According to DFT-r2SCAN, LaPt<sub>4</sub>Zn (F-43m) has a lattice constant a of 7.614 Å.
At the DFT-PBEsol level, sulfur replacing oxygen (SO) (site 1 of 2) in YGe<sub>2</sub>TaO<sub>8</sub> (I-4m2) (3.12% S-doped) shows a lattice constant a of 6.809 Å, a lattice constant c of 6.239 Å, a mean distance from the doped site to its nearest neighbour of 2.104 Å and a change in volume per atom of 1.785 %.
According to DFT-PBEsol, cubic perovskite BaNbO<sub>3</sub> (Pm-3m) has a lattice constant a of 4.073 Å. In the lab, it shows a = 4.093 Å (perovskite, second of two samples, powder diffraction).
At the DFT-HSE06 level, Na<sub>2</sub>TiTeO<sub>6</sub> (R-3) shows a lattice constant a of 5.359 Å, a lattice constant c of 13.18 Å, a density of 4.827 g/cm³, a mean distance to the nearest neighbour of 1.998 Å and a shortest distance between two atoms of 1.904 Å.
According to DFT-r2SCAN, antimony replacing tellurium (SbTe) (3-fold site) in LaMnOTe<sub>2</sub> (C2/m) (site fraction 1/12) (remark: not the ground state) has a lattice constant a of 12.30 Å, a lattice constant b of 4.121 Å, a lattice constant c of 9.166 Å, a mean distance from the doped site to its 3 nearest neighbours of 2.796 Å and a change in volume per atom of -0.511 %.
At the DFT-r2SCAN level, Hg substituting for Cd in Rb2K2CdBi2 (R-3m) (1 in 4) shows a lattice constant a of 6.295 Å, a lattice constant c of 30.15 Å, a mean distance from the doped site to its 2 nearest neighbours of 2.764 Å and a change in volume per atom of -0.234 %.
According to DFT-PBEsol, a slab cut parallel to the (001) plane of ScNiAl<sub>2</sub> (≈13-Å-thick layer) has a lattice constant a of 3.974 Å, a lattice constant b of 9.447 Å, a mean distance to the nearest neighbour of 2.463 Å and a height between the outermost atoms of 12.41 Å.
At the r2SCAN+D3(BJ) level, cobalt replacing indium (CoIn) (next to 1 Ga and 3 S) in InGaSSe (R3m) (12.5% Co-doped) shows a lattice constant a of 3.796 Å, a lattice constant c of 47.79 Å, a mean distance from the doped site to its 4 nearest neighbours of 2.309 Å and a change in volume per atom of -1.898 %.